Computed values

crystal; symmetry; functional; result
BiAuCl₄; C2/m; PBE+D3(BJ); "density 5.257 g/cm³; mean distance to the nearest neighbour 2.695 Å; lattice constant a 11.92 Å; lattice constant b 3.997 Å; lattice constant c 7.283 Å; β of the conventional cell 94.12 °"
SnHf₂O₆; P3̄m1; r²SCAN; "density 9.826 g/cm³; mean distance to the nearest neighbour 2.176 Å; lattice constant a 3.540 Å; lattice constant c 8.904 Å; mean distance from the Sn site to its 8 nearest neighbours 2.196 Å"
Cu₂PbO₃; Cmmm; r²SCAN; "density 7.735 g/cm³; mean distance to the nearest neighbour 2.027 Å; lattice constant a 3.914 Å; lattice constant b 11.63 Å; lattice constant c 3.606 Å; mean distance from the Cu site to its 4 nearest neighbours 1.931 Å"
ScGa2AlO6; Cm; GGA-PBEsol; "density 4.735 g/cm³; mean distance to the nearest neighbour 1.871 Å; lattice constant a 12.35 Å; lattice constant b 3.065 Å; lattice constant c 5.853 Å; β of the conventional cell 103.5 °"